First-principles data

With HSE06, we obtain for tetragonal FeBeSi (space group I4mm) a bulk modulus K at the HSE06 level of 225 GPa, a shear modulus (HSE06) of 200 GPa and an E (HSE06) of 463 GPa. With r2SCAN+rVV10, we obtain for a (01-13)-oriented trigonal MoAgAsS surface (space group P3m1) (remark: may be polar) a surface formation energy of 1.2 J/m^2. Calculations on ScGe3N5 (space group P21/m) with r2SCAN yield a V/N of 14 A^3/atom. With r2SCAN, we obtain for hexagonal Re2FeB6 (space group P6_3/mmc) (remark: the magnetic order is undecided) a largest atomic magnetic moment of 0.94 μB, a saturation magnetic polarisation J_s of 0.12 T, a magnitude of the spin polarization at the Fermi level of 8 % and an energy of the lowest non-ferromagnetic order relative to the ferromagnetic state of 0.0 meV per magnetic atom. With r2SCAN+rVV10, we obtain for triclinic Hf2MoO7 (space group P-1) a V/N of 12 A^3/atom. With r2SCAN, we obtain for ScSi3N5 (space group P21/m) a volumetric mass density of 3.13 g/cc, a ΔE vs. competing phases of 104 meV per atom and a cohesive energy of the solid of 6.04 eV atom⁻¹. Calculations on orthorhombic Nb3NiSi2 (space group Pmc2_1) with r2SCAN yield a V/N of 15 A^3/atom. Calculations on SrI2 (space group Pbca) with HSE06 yield a calculated E_g (direct) of 4.94 eV.